Calculated properties

With rVV10+U, we obtain for ordered Mg0.2Cd0.4Zn0.4S [R3m] (at 4 GPa) a hole conductivity effective mass (directional harmonic mean) of 0.479 mₑ.
Calculations on ordered W0.75Mo0.25S0.25Se1.75 [P3m1] (ε_biax = +2% in the (0001) plane) with LDA yield a hole conductivity effective mass (directional harmonic mean) of 0.816 mₑ, a ΔE vs. the undeformed cell of 11.32 meV per atom and a mean in-plane normal stress in the tension-positive convention of 4.694 GPa.
Calculations on TiGeO4 [P-42_1m] (with the lattice vectors of SnGeO4) with LDA yield a hole conductivity effective mass (directional harmonic mean) of 1.806 mₑ.
Calculations on ordered Ba0.5Sr0.5Ga2Te4 [C2] with r²SCAN+D3(BJ) yield a hole conductivity effective mass (directional harmonic mean) of 0.282 mₑ.
With RPBE, we obtain for Sr2TiSnO6 [P4/m] a hole conductivity effective mass (directional harmonic mean) of 1.177 mₑ.
With LDA, we obtain for ordered KSn0.5Ge0.5Cl3 [Pm] (+1.5% (100) biaxial strain, out-of-plane dimension fixed) (remark: doubtful) a hole conductivity effective mass (directional harmonic mean) of 0.987 mₑ.
Calculations on Ge4SSe2Te [Pm] (+1% uniaxial strain along [010], other dimensions held) with LDA yield a hole conductivity effective mass (directional harmonic mean) of 0.665 mₑ.
With PBE, we obtain for In2Si3O9 [P6_3/mcm] (remark: doubtful) a hole conductivity effective mass (directional harmonic mean) of 2.108 mₑ.